Q: What does ωB97M-V//ωB97X-D3(BJ) give for gaseous YCp2 (name: bis(cyclopentadienyl)yttrium) (remark: spin-contaminated)?
A: The Y 4d character of the added electron's orbital in the geometry-optimised anion is 20 %, the portion of the geometry-optimised anion's extra-electron orbital falling outside the shells occupied in the free atoms is 25 % and the √⟨r²⟩ of the excess-electron orbital at the anion's equilibrium structure is 3.1 angstrom.